According to DFT-r2SCAN, a-Si23.1Ca20.5O35.5N20.9 (remark: a learned potential made the glass) has a static dielectric constant of 10.8. At the DFT-r2SCAN level, amorphous indium-germanium-tellurium-sulfur (19 at.% In, 24 at.% Ge, 51 at.% Te and 6 at.% S) (remark: a learned potential made the glass) shows a static dielectric constant of 27.0. According to r2SCAN+rVV10, a-IGZO (Ga:In:Zn = 36:32:32) (remark: a learned potential made the glass) has a density of 5.806 g/cm³, a Young's modulus of 101 GPa, a mean coordination of the cations of 4.74, a mean bond length of 2.015 Å and a formation energy of -1.78 eV/atom. At the DFT-r2SCAN level, amorphous La64Si20Hf16 oxide (remark: a learned potential made the glass) shows a static dielectric constant of 21.1. According to r2SCAN with HSE06's shift, amorphous germanium-selenium-sulfur (19 at.% Ge, 18 at.% Se and 63 at.% S) (remark: a learned potential made the glass) has a refractive index at 1550 nm of 2.180. According to r2SCAN with HSE06's shift, amorphous Si66Ca21Y13 oxynitride with 29% N (remark: a learned potential made the glass) has a calculated Tauc gap of 4.92 eV and a refractive index at 633 nm of 1.774. According to r2SCAN with HSE06's shift, a-Hf-La-Al-O (cation ratio Hf:La:Al = 57:32:11) (remark: a learned potential made the glass) has a calculated Tauc gap of 5.49 eV and a refractive index at 633 nm of 2.039. At the r2SCAN+rVV10 level, amorphous silver-arsenic-selenium (5 at.% Ag, 48 at.% As and 47 at.% Se) (remark: a learned potential made the glass) shows a density of 4.764 g/cm³, a Young's modulus of 20.5 GPa, a mean coordination of 2.72, a mean bond length of 2.482 Å and a formation energy of -0.00520 eV/atom. At the DFT-r2SCAN level, a-Al23.8B19.4O40.9N15.9 (remark: a learned potential made the glass) shows a static dielectric constant of 7.39. At the DFT-r2SCAN level, amorphous Si74Sr13Y13 oxide (remark: a learned potential made the glass) shows a static dielectric constant of 6.74. At the DFT-r2SCAN level, a-Ga-Sn-O (cation ratio Ga:Sn = 50:50) (remark: a learned potential made the glass) shows a static dielectric constant of 12.9. According to r2SCAN with HSE06's shift, amorphous Hf-Zr-Si-O-N (cation ratio Hf:Zr:Si = 55:25:20, N/(N+O) = 0.28) (remark: a learned potential made the glass) has a calculated Tauc gap of 4.00 eV and a refractive index at 633 nm of 2.217. At the r2SCAN with HSE06's shift level, amorphous germanium-antimony-tellurium-selenium (25 at.% Ge, 24 at.% Sb, 23 at.% Te and 28 at.% Se) (remark: a learned potential made the glass; this method failed a lab check: Tauc gap, between like materials) shows a calculated Tauc gap of 0.656 eV. At the DFT-r2SCAN level, a-Si-Ge-P-O (cation ratio Si:Ge:P = 70:25:5) (remark: a learned potential made the glass) shows a static dielectric constant of 4.33. At the DFT-r2SCAN level, a-Si-Na-La-Ca-O (cation ratio Si:Na:La:Ca = 53:25:12:10) (remark: a learned potential made the glass) shows a static dielectric constant of 7.96. At the r2SCAN with HSE06's shift level, amorphous Si67B33 oxynitride with 38% N (remark: a learned potential made the glass) shows a calculated Tauc gap of 5.02 eV and a refractive index at 633 nm of 1.680.